Calculated properties

With r²SCAN, we obtain for Zn<sub>6</sub>CuPtBa<sub>2</sub> [R-3m, No. 166] a density of electronic states at ε<sub>F</sub> of 0.52 per eV per atom. With r²SCAN, we obtain for Cu<sub>2</sub>AsSeS<sub>2</sub> [Cmc2<sub>1</sub>, No. 36] a density of electronic states at ε<sub>F</sub> of 0.56 per eV per atom. Calculations on Fe6Ni5Zn [Cmmm] with r²SCAN yield a density of electronic states at ε<sub>F</sub> of 0.60 per eV per atom. Calculations on GaZn<sub>2</sub>CuLa [Imm2, No. 44] with r²SCAN yield a density of electronic states at ε<sub>F</sub> of 0.61 per eV per atom.